Computed values

[RPBE] Al at the Σ11 (113)[1-10] symmetric tilt grain boundary in fcc Ir, one solute atom per 0.86 nm² (remark: the same calculation in r2SCAN missed its lab check): solute segregation energy to the lowest-energy site from a substitutional site in bulk Ir (negative if bound) = -0.21 eV